Calculated properties

| Crystal | Symmetry | System | Method | Remark | Result |
|---|---|---|---|---|---|
| Sr3PbO4 | Pm-3m | - | AM05+U | - | hole mass (harmonic mean over directions) 0.170 m_e |
| cubic perovskite CsPbF3 | - | - | GLLB-SC | - | hole mass (harmonic mean over directions) 0.434 m_e |
| InAl2Sb3 | Imm2 | - | DFT-PBEsol | - | hole mass (harmonic mean over directions) 0.131 m_e |
| ordered Cd0.8Zn0.2Se | I-4 | - | DFT (LDA) | - | hole mass (harmonic mean over directions) 0.133 m_e |
| AsSeBr | P6_3mc | - | PBEsol+D3 | - | hole mass (harmonic mean over directions) 0.640 m_e; shear modulus (Hill average) 20.30 GPa; Young's modulus (Hill average) 51.19 GPa; elastic constant C11 82.98 GPa; elastic constant C12 30.11 GPa |
| C34H54S2 | P-1 | - | r2SCAN+D3(BJ) | doubtful: the cell isn't fully relaxed | hole mass (harmonic mean over directions) 3.493 m_e |
| cesium indium hydride (Cs2InH5) | P4/mmm | +1% axial strain in the [110] direction | BLYP | - | hole mass (harmonic mean over directions) 0.866 m_e |
| sodium thallium indium bromide (Na2TlInBr4) | Imma | - | DFT-PBEsol | doubtful | hole mass (harmonic mean over directions) 1.755 m_e |
| CsNaGeF6 | P312 | - | MN15-L | - | hole mass (harmonic mean over directions) 3.203 m_e |
| C2H6Hg | P21/c | at 0.5 GPa | PBEsol+D3(BJ) | - | hole mass (harmonic mean over directions) 1.592 m_e |
| monoclinic ZnWO4 | - | under biaxial strain of -2% in the (010) plane | DFT-r2SCAN | - | hole mass (harmonic mean over directions) 1.031 m_e; energy relative to the unstrained cell 7.741 meV/atom; mean in-plane stress, positive in tension -5.687 GPa |
| C6H4BBrO2 | C2/c | - | TASK | doubtful | hole mass (harmonic mean over directions) 3.319 m_e |
| lead calcium oxide (PbCa3O4) | Pm-3m | - | PBEsol+D3 | - | hole mass (harmonic mean over directions) 0.103 m_e; shear modulus (Hill average) 66.69 GPa; Young's modulus (Hill average) 167.3 GPa; elastic constant C11 222.6 GPa; elastic constant C12 59.20 GPa |
| Pb3Cd2Se5 | R-3m | - | DFT-r2SCAN | - | hole mass (harmonic mean over directions) 0.493 m_e |
| PtGeO | Pca2_1 | - | HLE17 | - | hole mass (harmonic mean over directions) 1.139 m_e |
| ZnGa3AsTe4 | P1 | on the lattice of ZnIn3AsTe4 | AK13 | - | hole mass (harmonic mean over directions) 0.435 m_e |
| Sr2FeAsO6 | I4/m | ferromagnetic | DFT-r2SCAN | doubtful | hole mass (harmonic mean over directions) 0.721 m_e |
| C2H6Mg | P2_1/c | - | r2SCAN+D3(BJ) | doubtful | hole mass (harmonic mean over directions) 2.519 m_e |
| GaBN2 | P3m1 | under biaxial strain of +2% in the (0001) plane | DFT (LDA) | - | hole mass (harmonic mean over directions) 0.713 m_e; energy relative to the unstrained cell 11.36 meV/atom; mean in-plane stress, positive in tension 10.41 GPa |
| aluminum gallium tantalum oxide (AlGaTa2O8) | Cm | - | DFT-r2SCAN | doubtful: two programs disagree under PBEsol | hole mass (harmonic mean over directions) 2.902 m_e |
| hafnium tungsten oxide (HfW2O8) | P-3m1 | - | vdW-DF2 | - | hole mass (harmonic mean over directions) 4.900 m_e; shear modulus (Hill average) 16.51 GPa; Young's modulus (Hill average) 42.86 GPa; elastic constant C11 112.5 GPa; elastic constant C12 60.06 GPa |
| C4H9AsO4S | Pc | - | rVV10 | doubtful | hole mass (harmonic mean over directions) 1.669 m_e |
| ordered Mg0.25Zn0.75Te | P-43m | - | TASK | - | hole mass (harmonic mean over directions) 0.322 m_e |
| CFN | Pmmn | at 1.5 GPa | TASK | - | hole mass (harmonic mean over directions) 2.058 m_e |